## Ba2SrSn2O7 (No. 139)
r²SCAN results
mass density: 6.52 g/cm3
signed distance to the hull of all other phases (positive above): 15 meV atom⁻¹
atomization energy per atom: 5.23 eV/atom

## Tl2BeGeTe4 (No. 121)
DD-r2SCANH with spin-orbit coupling results
DD-r2SCANH minimum direct gap minus fundamental gap: 0.03 eV